formula & symmetry & system & functional & remark & vacancy-induced Δμ$_{tot}$ [Bohr magnetons] \\
\hline
Ga4V2O9 & C2/m & neutral V vacancy & r²SCAN+U & - & 1 \\
MgGa$_{2}$SiN$_{4}$ & No. 121 & neutral $\mathrm{V_{N}}$ & r2SCAN meta-GGA & - & 1 \\
Bi(N$_{3}$)$_{3}$ & No. 2 & neutral $\mathrm{V_{N}}$ & r2SCAN meta-GGA & - & 1 \\
Y3Zr4N8 & C2/m & neutral N vacancy & r2SCAN meta-GGA & - & 1.01 \\
Ca$_{2}$PtN$_{2}$ & No. 71 & neutral $\mathrm{V_{Ca}}$ & r2SCAN meta-GGA & - & 0.00 \\
diopside (CaMgSi$_{2}$O$_{6}$) & - & neutral $\mathrm{V_{O}}$ & r2SCAN meta-GGA & - & 0.00 \\
Ag2InGaTe2Se2 & C2 & neutral Ag vacancy & r²SCAN+rVV10 & - & 0.00 \\
Zr$_{2}$Ni$_{2}$Si$_{3}$ & No. 63 & neutral $\mathrm{V_{Ni}}$ & r2SCAN meta-GGA & - & 0.00 \\
Ag2GeSe2S & Cmc21 & neutral Ag vacancy & r²SCAN+rVV10 & - & 0.00 \\
BaTa4O6 & P4/mmm & neutral O vacancy & r2SCAN meta-GGA & - & 0.00 \\
LiInW$_{2}$O$_{8}$ & No. 15 & neutral $\mathrm{V_{O}}$ & r2SCAN meta-GGA & - & 0.00 \\
La$_{3}$BiSe$_{6}$ & No. 36 & neutral $\mathrm{V_{Se}}$ & r²SCAN+rVV10 & - & 0.00 \\
ScZr4N6 & C2/m & neutral N vacancy & r2SCAN meta-GGA & - & 0.00 \\
UPt$_{2}$Ga & No. 194 & neutral $\mathrm{V_{U}}$ & r2SCAN meta-GGA & - & 2.93 \\
BaLa2ZnO5 & I4/mcm & neutral O vacancy & r2SCAN meta-GGA & - & 0.00 \\
perovskite SrVO$_{3}$ & - & neutral $\mathrm{v_{O}}$ & r2SCAN meta-GGA & - & 2.03 \\
ScPt$_{2}$In$_{2}$ & No. 59 & neutral $\mathrm{V_{Sc}}$ & r2SCAN meta-GGA & - & 0.00 \\
PbTi2O5 & Pmmn & neutral Ti vacancy & r²SCAN+rVV10 & - & 2 \\
Sc$_{2}$MoO$_{6}$ & No. 136 & neutral $\mathrm{V_{O}}$ & r2SCAN meta-GGA & - & 2 \\
CePtSi & I41md & neutral Pt vacancy & r2SCAN meta-GGA & - & 0.03 \\
Ca3N2 & R-3c & neutral N vacancy & r2SCAN meta-GGA & unsure & 0.00 \\
Ba2CdAs2 & Cmc21 & neutral Cd vacancy & r²SCAN+rVV10 & - & 0.00 \\
CdGa$_{4}$As$_{4}$S & No. 160 & neutral $\mathrm{V_{S}}$ & r2SCAN meta-GGA & - & 0.00 \\
Th2S3-type Ti$_{2}$O$_{3}$ & - & neutral $\mathrm{V_{Ti}}$ & r²SCAN+rVV10 & unsure & 0.00 \\